First-principles data

amorphous HfO2 film on amorphous InGaZnO4, model's only Hf atom bonded to eight O in the amorphous HfO2 in a stack / PBEsol on HSE06 geometries (remark: atoms' shifts narrowly missed their lab check; one small model of the interface; the frozen core made Hf's shifts 21% too large in test molecules) / initial-state contribution to the Hf 4f binding-energy shift, measured from the mean line inside amorphous HfO2 0.04 eV
amorphous HfO2 layer between (001)-oriented Ti3AlC electrodes, model's only Hf atom bonded to six O and one Al in the amorphous HfO2 in a stack / PBEsol on r2SCAN geometries (remark: atoms' shifts narrowly missed their lab check; one small model of the interface; the stack's own moments are left out; the shift's zero is unsure by a few tenths of an eV; the frozen core made Hf's shifts 21% too large in test molecules) / initial-state Hf 4f binding-energy shift (relative to the mean line 3 to 5.5 Å from the metal in the amorphous HfO2) -0.40 eV
amorphous Hf0.5Zr0.5O2 film on amorphous SiO2, model's only Hf atom bonded to five O in the amorphous Hf0.5Zr0.5O2 in a stack / PBEsol on HSE06 geometries (remark: atoms' shifts narrowly missed their lab check; one small model of the interface; the frozen core made Hf's shifts 21% too large in test molecules) / initial-state contribution to the Hf 4f binding-energy shift, measured from the mean line inside amorphous Hf0.5Zr0.5O2 -0.06 eV
monoclinic HfO2(001) sandwiched between TaC(001) electrodes, model's only Hf atom bonded to four O and one Ta in the monoclinic HfO2(001) in a stack / PBEsol on r2SCAN geometries (remark: atoms' shifts narrowly missed their lab check; one small model of the interface; the shift's zero is unsure by a few tenths of an eV; the frozen core made Hf's shifts 21% too large in test molecules) / initial-state Hf 4f binding-energy shift (relative to the mean line 3 to 5.5 Å from the metal in the monoclinic HfO2(001)) -0.39 eV
HfO2-on-germanium system with (001) substrate orientation, model's only Hf atom bonded to five O in the amorphous HfO2 in a stack / PBEsol on HSE06 geometries (remark: atoms' shifts narrowly missed their lab check; one small model of the interface; the frozen core made Hf's shifts 21% too large in test molecules) / initial-state contribution to the Hf 4f binding-energy shift, measured from the mean line inside amorphous HfO2 -0.33 eV
monoclinic HfO2(010) slab contacted on both sides by TiN(001), model's only Hf atom bonded to five O in the monoclinic HfO2(010) in a stack / PBEsol on r2SCAN geometries (remark: atoms' shifts narrowly missed their lab check; one small model of the interface; the stack has a lower, rebuilt form; the shift's zero is unsure by a few tenths of an eV; the frozen core made Hf's shifts 21% too large in test molecules) / initial-state Hf 4f binding-energy shift (relative to the mean line 3 to 5.5 Å from the metal in the monoclinic HfO2(010)) 0.26 eV
W(110)/amorphous HfO2/W(110) stack, model's only Hf atom bonded to five O in the amorphous HfO2 in a stack / PBEsol on r2SCAN geometries (remark: atoms' shifts narrowly missed their lab check; one small model of the interface; the stack has a lower, rebuilt form; the shift's zero is unsure by a few tenths of an eV; the frozen core made Hf's shifts 21% too large in test molecules) / initial-state Hf 4f binding-energy shift (relative to the mean line 3 to 5.5 Å from the metal in the amorphous HfO2) -0.23 eV
monoclinic HfO2(010) between Pt(111) electrodes, model's only Hf atom bonded to four O and two Pt in the monoclinic HfO2(010) in a stack / PBEsol on r2SCAN geometries (remark: atoms' shifts narrowly missed their lab check; one small model of the interface; the shift's zero is unsure by a few tenths of an eV; the frozen core made Hf's shifts 21% too large in test molecules) / initial-state Hf 4f binding-energy shift (relative to the mean line 3 to 5.5 Å from the metal in the monoclinic HfO2(010)) 0.26 eV